Hg₂ZnS₃ [P3m1] (constrained to the Cd₂ZnS₃ lattice) was studied in MACE-MPA-0 (machine-learned potential), where its incompressibility equals 59 GPa.
Within DFT (PBEsol), WTi₃Si₂V₂ [Pm] is found to have a V/N of 14.5 Å^3/atom.
Within HSE06@PBE, 3R-MoSe2 [R3m] (+1% biaxial strain in the (0001) plane) is found to have a computed min. direct gap of 1.901 eV. In the lab, unstrained MoSe2 (2H, P63/mmc) shows a smallest direct gap of 1.69 eV (single crystal, 77 K, A exciton series limit, E perpendicular to c, exciton absorption series).
Within PET-OMat-S (machine-learned potential), MnCoPtNi5 [Pmmm] is found to have a formation energy from the elements of -0.07 eV/atom.
HfNbO4 [P21] was studied in DFT (PBEsol), where its DOS near E_F (about ±0.4 eV) equals 0.464 states/eV per atom.
Within RPBE, In₂Al₂SbAs₃ [Pm] (remark: doubtful) is found to have a hole effective mass m_h* harmonically averaged over directions of 0.134 m_0.
AlBNP [P3m1] ((0001) in-plane biaxial strain of -2%) was studied in DFT (PBEsol), where its computed min. direct gap equals 1.255 eV.
TaHfC₂ [P4/mmm] was studied in PET-OMat-S (machine-learned potential), where its V/N equals 11.8 Å^3/atom.